First-principles data

crystal & functional & remark & electronic permittivity of the film along the normal \\
\hline
cubic BN(110) on top of TiN(100) & r2SCAN+rVV10 & carriers leaked into the film; this method missed its lab check & 4.48 \\
Si2CN4(100) on top of Nb(100) & r2SCAN+rVV10 & this method missed its lab check & 2.88 \\
cubic La2O3(110) on top of Au(110) & r2SCAN+rVV10 & this method missed its lab check & 4.03 \\
LaScO3(100) on top of Fe(110) & r2SCAN+rVV10 & this method missed its lab check & 4.65 \\